compound; space group; system; functional; remark; result
C2TaV; P4/mmm, No. 123; (110) surface plane, t_film = 10.8 Å; GGA-PBEsol; -; surface energy 1.66 J m⁻²
F2Pb; Immm, No. 71; Ga substitutional on Pb, +1.6% biaxial strain in the (110) plane, 1/8 doping; GGA-PBEsol; doubtful; ΔE_sub 1.49 eV
cubic BN; -; (110) surface plane, t_film = 3.8 Å; r²SCAN; -; ionization energy 6.45 eV
CdSb2Sn; R3m, No. 160; S substitutional on Sb (next to 1 Cd and 3 Sn), 1 of 14 replaced; PET-OMAD-S (machine-learned potential); -; ΔE_sub -0.07 eV